Calculated properties

crystal & system & functional & remark & Ag–Te nearest-neighbour bond length for charge -1 [angstrom] \\
\hline
2H-MoTe2 & silver interstitial defect & HSE & this charge state isn't settled & 2.82 \\